Calculations on neutral H_i in Ge3 Mg4 O16 Sn3 [P3m1] (relative to the pure elements, supercell of 26 atoms) with SevenNet-l3i5+D3(BJ) (machine-learned potential) yield a formation enthalpy of 0.3 eV.

With N12, we obtain for a neutral Xe interstitial in Sr2IrCu3Ga4 [P-4m2] (30-atom cell, from the pure elements) (remark: doubtful: it includes the strain energy of another functional's geometry) a formation enthalpy of 5.3 eV.

With PET-OMat-S (machine-learned potential), we obtain for neutral Nb_Ta (next to 12 Co and 4 Ta) in Co8 Nb1 Ta3 [P-4m2] (relative to the pure elements, supercell of 24 atoms) a formation enthalpy of 0.2 eV.

With r2SCAN meta-GGA, we obtain for a neutral Xe interstitial in PdZn2F6 [P-31m] (27-atom cell, from the pure elements) (remark: doubtful: a missing or small moment may come from starting with too little spin, or none) a formation enthalpy of 2.6 eV.

Calculations on neutral V_S (site 4 of 5) in S5 Se3 Sn3 Zr1 [P3m1] (relative to the pure elements, supercell of 36 atoms) with PET-MAD-S 1.6 (machine-learned potential) (remark: doubtful: it includes the strain energy of another functional's geometry) yield a formation enthalpy of 1.5 eV.

With DFT (PBEsol), we obtain for a neutral Sb-on-Ga antisite (next to 1 In, 1 P and 2 Sb) in In3Ga3P4Sb2 [P1] (36-atom cell, from the pure elements) a formation enthalpy of 1.2 eV.

Calculations on neutral V_Cu in Ca1 Cu1 In4 [P21/m] (relative to the pure elements, supercell of 24 atoms) with DFT (PBEsol) yield a formation enthalpy of 0.3 eV.

Calculations on neutral Cu_Al (next to 3 Ag and 9 Al) in Ag3 Al3 Cu2 [P3m1] (relative to the pure elements, supercell of 32 atoms) with DFT (PBEsol) yield a formation enthalpy of -0.2 eV.

With SevenNet-l3i5 (machine-learned potential), we obtain for neutral V_Ti in N3 Ti2 Zr1 [I4/mmm] (relative to the pure elements, supercell of 30 atoms) a formation enthalpy of 3.0 eV.

With PET-OMat-S (machine-learned potential), we obtain for neutral H_i in Cd2 Te5 Zn3 [Cm] (relative to the pure elements, supercell of 30 atoms) a formation enthalpy of 1.7 eV.

Calculations on a neutral As vacancy (site 2 of 2) in Ga3PAsSb [P3m1] (36-atom cell, from the pure elements) with N12 (remark: doubtful: it includes the strain energy of another functional's geometry) yield a formation enthalpy of 2.5 eV.

Calculations on neutral V_Ba (site 1 of 2) in Ba3 La1 O9 Sn2 [P-3m1] (relative to the pure elements, supercell of 30 atoms) with DFT (PBEsol) yield a formation enthalpy of 9.2 eV.

Calculations on a neutral Al-on-Sc antisite (8-fold site) in Sc4Ag2ZnAl [R-3m] (32-atom cell, from the pure elements) with r2SCAN meta-GGA yield a formation enthalpy of 0.6 eV.

With r2SCAN meta-GGA, we obtain for a neutral Sn vacancy (site 3 of 3) in Sr2MgGa3Sn4 [C222] (30-atom cell, from the pure elements) a formation enthalpy of 0.6 eV.

Calculations on neutral O_i in Ge1 Ni5 Pt3 Si3 [Pm] (relative to the pure elements, supercell of 24 atoms) with r2SCAN meta-GGA yield a formation enthalpy of 0.8 eV.

With HSE06 hybrid DFT, we obtain for neutral V_Ga (site 4 of 4) in Al1 Ga2 P3 [Pm] (relative to the pure elements, supercell of 24 atoms) (remark: doubtful: it includes the strain energy of another functional's geometry) a formation enthalpy of 5.2 eV.

Calculations on neutral V_S (site 4 of 4) in Mo2 Nb1 Re1 S8 [Imm2] (relative to the pure elements, supercell of 24 atoms) with SevenNet-l3i5+D3(BJ) (machine-learned potential) yield a formation enthalpy of 1.9 eV.

Calculations on neutral Mg_i in Cd2 Mg1 O4 Sn1 [Amm2] (relative to the pure elements, supercell of 32 atoms) with MS1 (remark: doubtful: it includes the strain energy of another functional's geometry) yield a formation enthalpy of -0.5 eV.

Calculations on neutral V_P (next to 3 Al and 1 Ga) in Al2 Ga1 P3 [P3m1] (relative to the pure elements, supercell of 24 atoms) with r2SCAN meta-GGA yield a formation enthalpy of 4.4 eV.

Calculations on neutral Nb_Ti in Nb4 Rh1 Ti4 [I4/mmm] (relative to the pure elements, supercell of 27 atoms) with r2SCAN meta-GGA yield a formation enthalpy of 0.0 eV.

With r2SCAN-L, we obtain for neutral v_Nb (site 2 of 3) in C5 Nb3 V1 W1 [R3m] (relative to the pure elements, supercell of 40 atoms) (remark: doubtful: it includes the strain energy of another functional's geometry) a formation enthalpy of 3.8 eV.

Calculations on neutral Rh_i in Ca2 Rh3 Ru1 Si4 [P-4m2] (relative to the pure elements, supercell of 30 atoms) with MACE-MPA-0 (machine-learned potential) yield a formation enthalpy of 1.0 eV.

With rVV10, we obtain for neutral Ti_Mo (site 2 of 2) in Mo3 Te8 Ti1 [Cm] (relative to the pure elements, supercell of 24 atoms) a formation enthalpy of -1.0 eV.

With DFT (PBEsol), we obtain for neutral V_O in Ba1 Ca1 Fe1 O6 Sr1 [F-43m] (relative to the pure elements, supercell of 30 atoms) a formation enthalpy of -0.1 eV.

Calculations on neutral V_Co in As1 Co1 Nb4 [P4/mcc] (relative to the pure elements, supercell of 24 atoms) with DFT (PBEsol) yield a formation enthalpy of 2.8 eV.

Calculations on neutral V_S (site 1 of 3) in Pb3 S4 Sn1 [Pmn21] (relative to the pure elements, supercell of 32 atoms) with vdW-DF-cx (remark: doubtful: it includes the strain energy of another functional's geometry) yield a formation enthalpy of 2.5 eV.

With MS0, we obtain for a neutral In vacancy (next to 3 P and 1 Sb) in In4P2AsSb [P3m1] (32-atom cell, from the pure elements) (remark: doubtful: it includes the strain energy of another functional's geometry) a formation enthalpy of 3.2 eV.

Calculations on neutral V_N (site 4 of 4) in Al2 In1 N3 [R3] (relative to the pure elements, supercell of 24 atoms) with DFT (PBEsol) (remark: doubtful) yield a formation enthalpy of 5.5 eV.

With r2SCAN+SOC, we obtain for neutral Si_i in C2 Ge2 Si3 Sn1 [Fmm2] (relative to the pure elements, supercell of 32 atoms) (remark: doubtful: it includes the strain energy of another functional's geometry) a formation enthalpy of 2.2 eV.

With r2SCAN+rVV10, we obtain for neutral Pd_Se in 1T-palladium diselenide (Se-rich case, periodic cell with 27 atoms) a formation enthalpy of 1.5 eV.

With r2SCAN meta-GGA, we obtain for a neutral H interstitial in SrAgO2 [P4/mmm] (32-atom cell, from the pure elements) (remark: doubtful) a formation enthalpy of -0.6 eV.

With DFT-LDA, we obtain for neutral V_Ge in Co1 Ge1 Hf1 [P4/nmm] (relative to the pure elements, supercell of 24 atoms) (remark: doubtful: it includes the strain energy of another functional's geometry) a formation enthalpy of 3.9 eV.